First-principles data

## monoclinic Ge2N8SiSn3 [C2/m, No. 12], uniaxially strained by -1% along [001]
PBEsol results
remark: doubtful
hole effective mass m_h* harmonically averaged over directions: 0.941 mₑ

## orthorhombic ordered W0.5Mo0.5 [Cmme, No. 67], (001) in-plane biaxial strain of +1.6%
PBEsol results
longest W bond length in the first coordination shell: 2.765 Å
strain component in the direction normal to (001): -1.467 %

## trigonal S4SnZr [P3m1, No. 156], [1-100]–[0001] shear strain: +3%
PBE+D3(BJ) results
strain energy: 0.537 meV/atom
shear stress: 0.248 GPa

## orthorhombic AuKLi2O2 [Imm2, No. 44]
PBE results
volume per atom: 16.0 Å^3/atom

## SrZrZn4Sb4 [P2/m], -1.5% biaxial strain in the (001) plane
PET-OMat-S (machine-learned potential) results
volume per atom: 25.3 Å^3/atom

## tetragonal CdO2Pb [P4mm, No. 99], pressurized to 4.5 GPa
HSE06@PBE results
theoretical E_g^dir: 2.494 eV

## cubic GaMn3N [Pm-3m, No. 221]
LDA results
net magnetization: 0.51 μ_B/atom

## TaNb2C3 [Cm], on the lattice of TaNb2N3
LAK results
mean density of states in a window of roughly ±0.2 eV centred on E_F: 0.707 states/eV per atom

## K2NiF4-type MoO4Sr2, (100) in-plane biaxial strain of -0.8%
SevenNet-l3i5 (machine-learned potential) results
volume per atom: 14.9 Å^3/atom

## monoclinic CHfNZr [P21/m, No. 11]
PBE results
mean density of states in a window of roughly ±0.2 eV centred on E_F: 0.252 states/eV per atom

## rhombohedral AlO3Y [R-3c, No. 167]
PBEsol results
calculated density: 5.417 g/cc
average nearest-neighbour interatomic distance: 1.956 Å
lattice constant a: 5.257 Å
lattice parameter c: 12.60 Å
mean bond length between the Y site and its 6 nearest neighbours: 2.425 Å
expt.: AlO3Y (perovskite, Pnma): density 5.35 g/cm³ (from unit-cell volume)

## hexagonal ordered W0.5Mo0.5Se2 [P-6m2, No. 187], (0001) in-plane biaxial strain of +0.75%
PET-OMat-S+D3(BJ) (machine-learned potential) results
strain energy: 1.505 meV/atom
mean in-plane normal stress in the tension-positive convention: 1.595 GPa

## tetragonal ordered Sc0.5Al0.5N [P4/mmm, No. 123], (100) in-plane biaxial strain of +2.4%
HSE06 results
theoretical energy gap: 1.75 eV

## Zr2Si3C3Sn2 [R3m]
MACE-MPA-0 (machine-learned potential) results
remark: without LO-TO splitting
highest phonon wavenumber at q = 0 (without LO–TO splitting): 720 cm⁻¹

## B3NPAs [P3m1]
PET-MAD-S 1.6 (machine-learned potential) results
remark: without LO-TO splitting
highest phonon wavenumber at q = 0 (without LO–TO splitting): 1011 cm⁻¹

## ScInN2 [C2/m]
HSEsol results
theoretical E_g^dir: 2.537 eV